Compound; Symmetry; System; Method; Remark; Result
SiC; F-43m; B on C's site at the Si core of the Lomer edge dislocation, Burgers vector 1/2⟨110⟩, line along ⟨110⟩, glide plane (001), core structure: 5/7 ring, one defect per 12.3 Å of line; DFT-r2SCAN; the crystal between the cell's cores is strongly sheared; "d_NN(B), bulk, q = -1 1.91 Å; Löwdin atomic charge on B in the bulk (q = -1) -1.14 e"
Ag; Fm-3m; B interstitial at the 1/2⟨110⟩ edge dislocation, Burgers vector 1/2⟨110⟩, line along ⟨112⟩, glide plane (111), one defect per 9.9 Å of line; DFT-PBEsol; -; "nearest-neighbor distance of B in the bulk 2.15 Å; Löwdin charge of B in the bulk -1.26 e"